Zn2CdSTe2 in I-4m2 (uniaxially strained by -1.5% along [001]) was studied in DFT-HSE06, where its lattice constant a equals 4.294 Å, its lattice constant c equals 17.91 Å, its density equals 5.336 g/cm³, its mean distance to the nearest neighbour equals 2.566 Å, its shortest distance from Cd to its first shell of neighbours equals 2.788 Å and its longest distance from Cd to its first shell of neighbours equals 2.788 Å.